DFT results

Crystal	Symmetry	Theory	Remark	Result
Sr2Zn5In intermetallic	No. 63	DFT (r2SCAN)	-	mean atoms-in-molecules (AIM) basin volume for Sr 19.7 Å³; mean atoms-in-molecules (AIM) basin volume for Zn 21.2 Å³; mean atoms-in-molecules (AIM) basin volume for In 35.4 Å³
BaLa4S6	Cmcm	r²SCAN+rVV10	-	shortest La–S distance 2.77 Å; shortest Ba–S distance 3.07 Å
TaMnIr2 intermetallic	No. 123	DFT (r2SCAN)	-	modulus of elasticity in shear 119 GPa; modulus of elasticity 308 GPa; negative ratio of transverse to axial strain 0.29; crystallographic density D_x 17.4 g/cm³; bulk modulus B 243 GPa; elastic anisotropy (universal index) 0.44
silver indium zirconium selenide AgInZrSe3	No. 11	r²SCAN+rVV10	-	Se 4p PDOS per atom integrated over occupied states 4.6; occupied Se 4p band centre relative to the VBM -3.20 eV
GaAl3N4	Pmn21	DFT (r2SCAN)	-	effective mass of electrons 0.30 m_e
LaGaOS2	No. 29	DFT (r2SCAN)	-	bulk elastic modulus 61 GPa
EuRuGa intermetallic	No. 129	DFT (r2SCAN)	-	C_abs/V of a small sphere in water (400–700 nm) 15 μm²/μm³; C_abs/V of a small sphere in water (700–1350 nm) 6.3 μm²/μm³
Cs2HfBrCl5	No. 107	r²SCAN+rVV10	-	energy separation ΔE to the next valence band 0.00 eV
scandium titanium oxide Sc2TiO5	No. 63	GW (G₀W₀@r²SCAN)	-	calculated direct gap E_g^dir 5.49 eV; quasiparticle weight at the valence band maximum 0.75; Z_CBM 0.74
BaSrBiNbO6	No. 16	r²SCAN shifted to the HSE06 gap with spin–orbit coupling	-	index of refraction along a at a wavelength of 589 nm 2.39; index of refraction along b at a wavelength of 589 nm 2.34; n_c(589 nm) 2.38
lithium thallium scandium fluoride LiTl2ScF6	No. 225	DFT (r2SCAN)	-	zz component of the Li electric-field-gradient tensor in its principal axis system 0.00 ×10²¹ V/m²; zz component of the Tl electric-field-gradient tensor in its principal axis system 0.00 ×10²¹ V/m²; zz component of the Sc electric-field-gradient tensor in its principal axis system 0.00 ×10²¹ V/m²; zz component of the F electric-field-gradient tensor in its principal axis system 2.53 ×10²¹ V/m²; η of the EFG at F 0.00
caesium magnesium bromide	No. 194	hybrid DFT (HSE06)	-	calculated bandgap energy 5.47 eV
Na2LiNpBr6	R3	hybrid DFT (HSE06)	-	calculated bandgap energy 3.74 eV
Cs2LiLuBi2 intermetallic	No. 72	r²SCAN+rVV10	-	cell volume per atom 39.6 Å^3/atom
yttrium zinc germanide Y3Zn3Ge	No. 44	DFT (r2SCAN)	-	cell volume per atom 22.3 Å^3/atom
lithium lead fluoride LiPbF3	No. 161	DFT (r2SCAN)	-	energy separation ΔE to the next valence band 0.00 eV
yttrium palladium zinc silicide Y2Pd3ZnSi4	No. 115	DFT (r2SCAN)	metallic, and in good metals electrons carry most of the heat	K/μ 2.96; P-wave velocity V_P 5.40 km s⁻¹; v_t 2.61 km s⁻¹; Debye velocity 2.93 km s⁻¹; Debye temperature θ_D 339 K; κ_ph,min 0.89 W m-1 K-1
C13H11ClN2O7	No. 2	r²SCAN+rVV10 shifted to the HSE06 gap	-	index of refraction at 589 nm along a principal axis tilted 25° from a 1.63; refractive index for 589 nm light polarised at an angle of 37° to the b-axis 1.82; n (λ = 589 nm, E at 4° to c) 1.93
barium aluminum sulfide Ba3Al2S6	No. 15	r²SCAN+rVV10	-	bandgap pressure coefficient α_P -66.1 meV/GPa; calculated derivative of the band gap with respect to ln V 2.56 eV; calculated volume deformation potential of the minimum direct band gap 2.54 eV; bulk modulus B 38.8 GPa
Mg2NiSn2 intermetallic	No. 12	DFT (r2SCAN)	-	DOS at the Fermi level (SOC included) 0.38 per eV per atom
strontium cobalt boride SrCo12B6	No. 166	DFT (r2SCAN)	-	average Sr Bader charge 1.38 e; average Co Bader charge 0.08 e; average B Bader charge -0.39 e
ScWRh6 intermetallic	No. 123	DFT (r2SCAN)	metallic, and in good metals electrons carry most of the heat	K/μ 1.71; P-wave velocity V_P 6.05 km s⁻¹; v_t 3.47 km s⁻¹; Debye velocity 3.85 km s⁻¹; Debye temperature θ_D 472 K; κ_ph,min 1.2 W m-1 K-1
YAgZn intermetallic	No. 194	DFT (r2SCAN)	-	reflectance at a wavelength of 450 nm 43 %; reflectance at a wavelength of 550 nm 67 %; reflectance at a wavelength of 633 nm 74 %; reflectance at a wavelength of 650 nm 74 %
CuSbS	No. 62	DFT (r2SCAN)	-	imaginary part of the dielectric constant due to interband transitions at 3 eV 14; imaginary part of the dielectric constant due to interband transitions at 5 eV 8.4